Calculated properties

- PtPdSe4 (#29), (2,2) superlattice: r2SCAN volume 20.0 Å³ per atom
- GaAg3Ca2 (#166): r2SCAN+SOC (remark: doubtful: it includes the strain energy of another functional's geometry) energy of formation -0.32 eV per atom
- PtIrCaSiGe (#11), (2,2) superlattice: SevenNet-0 (machine-learned potential) bulk modulus 123 GPa
- Sc2Co3Ir3B4 (P6/mmm), 2 + 2 superlattice: PET-OMat-S (machine-learned potential) energy of formation -0.53 eV per atom